Calculations on rhombohedral Ba<sub>3</sub>As<sub>2</sub>O<sub>8</sub> (R-3m, rhombohedral) with r²SCAN yield an average linear thermal expansion coefficient at 300 K of 15.2 ×10⁻⁶ K⁻¹, a fully quasi-harmonic thermal expansion coefficient at 300 K of 16.9 ×10⁻⁶ K⁻¹, an average Gruneisen parameter at 300 K of 1.66, a thermal pressure coefficient at 300 K of 3.4 MPa/K and a zero-point volume expansion of 0.65 % of volume.